With ωB97X-D3(BJ), we obtain for gaseous ScCp2H (name: bis(cyclopentadienyl)hydridoscandium) a Hirshfeld charge on Sc of 0.40 e, a net charge on each Cp ligand from Hirshfeld population analysis of -0.08 e and a Hirshfeld (stockholder) charge of the terminal H directly attached to the central Sc of -0.24 e.